| crystal | space group | system | functional | remark | result | expt. |
|---|---|---|---|---|---|---|
| rock-salt SrS | - | - | AM05 | - | calculated smallest valence-to-conduction band gap at the same k-point 2.990 eV | smallest direct gap 4.83 eV (NaCl structure, 2 K, at X) |
| LiScI4 | C2/m | sheet, 4 layers | DFT (LDA) | doubtful | mh* (harmonic average over directions) 0.608 m₀ | - |
| W5Mo | P4/mmm | - | MS0 | - | near-Fermi-level density of states (DOS, window half-width ≈ 0.2 eV) 0.487 states/eV per atom | - |
| YZr3Al8 | P3m1 | vanadium on the zirconium site (next to 12 Al, 3 Y and 1 Zr), 1 of 9 replaced | hybrid DFT (HSE06) | doubtful: it includes the strain energy of another functional's geometry | substitutional energy 0.79 eV | - |
| CuMn2GeO6 | R3 | - | PET-OMat-S (machine-learned potential) | - | G_Hill 37.19 GPa; E_VRH 102.7 GPa; second-order elastic constant C11 255.0 GPa; second-order elastic constant C12 133.2 GPa; second-order elastic constant C13 82.85 GPa; second-order elastic constant C33 208.8 GPa | - |
| BaPd3Ga4 | P4/mmm | - | r2SCAN+D3(BJ)-ATM | - | formation energy per atom -0.58 eV per atom | - |
| Sc4SiS3 | I4/mmm | - | SCAN+rVV10 | - | near-Fermi-level density of states (DOS, window half-width ≈ 0.4 eV) 0.358 states/eV per atom | - |
| TaCo6Al5 | Cmmm | neutral cobalt monovacancy (8-fold site), 36-atom supercell | GAM | - | near-Fermi-level density of states (DOS, window half-width ≈ 0.4 eV) 0.546 states/eV per atom; DOS spin polarization near EF 15.79 %; total spin magnetic moment of the cell 5.083 Bohr magnetons; maximum spin magnetic moment on a single atom 0.640 Bohr magnetons | - |
| Sr3Pd7In2 | C2/m | neutral In vacancy, 36-atom cell | DFT (r2SCAN) | - | near-Fermi-level density of states (DOS, window half-width ≈ 0.4 eV) 0.397 states/eV per atom | - |
| Pt3Cu4 | R3m | (11-20) surface, 6.7 Å film | DFT-PBEsol | - | work function 4.83 eV | - |
| GaAl5As3Sb3 | P3m1 | silicon on the arsenic site (next to 3 Al and 1 Ga), 1 of 12 replaced | DFT (r2SCAN) | - | substitutional energy 1.80 eV | - |
| CsPdCl3 | Ibam | - | PET-OMAD-S (machine-learned potential) | - | average volume per atom 31.0 Å3/atom | - |
| ordered Cd0.2Zn0.8Se0.6Te0.4 (010) surface | Imm2 | thickness t = 6.3 Å | DFT-PBEsol | - | IP 5.07 eV | - |
| AsNbO4 | P-1 | neutral copper interstitial, 36-atom supercell | r2SCAN+D3(BJ)-ATM | - | calculated largest eigenvalue gap in the neighborhood of the Fermi level 2.129 eV; calculated HOMO-LUMO energy gap ΔEHL 0.000 eV | - |
| Zr3Pt3ZnAl2 | - | (010) film, t_film ≈ 12 Å, surface ∥ parent {10-10}_hex, Pd replacing the outermost Pt | DFT-PBEsol | - | near-Fermi-level density of states (DOS, window half-width ≈ 0.2 eV) 0.761 states/eV per atom | - |
| Mn2FeCoN4 | I-4 | copper on the cobalt site, 1 of 4 replaced | DFT-PBEsol | - | substitutional energy 1.00 eV | - |
| Mg3Y3Cu2Ga | P-62m | (10-10) surface, 6.4 Å film | HISS | - | calculated band-gap energy 0.00 eV | - |
| In2Ga2B4AsP7 | P1 | - | MACE-MPA-0+D3(BJ) (machine-learned potential) | - | G_Hill 39.15 GPa; E_VRH 103.2 GPa; ω_max(Γ) of the simulation cell 508.1 cm^-1; energy relative to the composition-weighted average of InGaB2As4 and InGaB2P4 in their Cm forms -1.718 meV atom⁻¹; νH 0.319; Vickers hardness (empirical model) 5.912 GPa | - |
| Hf2NiSi3 | Fmmm | neutral Ni vacancy, 36-atom cell | DFT-PBEsol | - | near-Fermi-level density of states (DOS, window half-width ≈ 0.4 eV) 0.274 states/eV per atom | - |
| Ag3Cu (0001) surface | P6_3/mmc | thickness t = 9.1 Å | DFT (r2SCAN) | - | average distance from each atom to its closest neighbor 2.754 Å; extent of the slab's atomic coordinates along the surface normal 6.903 Å; shortest nearest-neighbor distance 2.706 Å | - |
| Nb5Mn4Ru | P4/mmm | - | DFT-PBEsol | - | compression modulus 244 GPa | - |
| Ca3InN3 | Cmcm | (001) surface, 12.5 Å film | HISS | - | E_vac − E_CBM 2.71 eV | - |
| In3Al2GaAs3Sb3 | P31m | - | evGW@r2SCAN | - | calculated band-gap energy 0.60 eV | - |
| CsTiSeS2 | P-1 | - | DFT (LDA) | - | calculated band-gap energy 0.74 eV | - |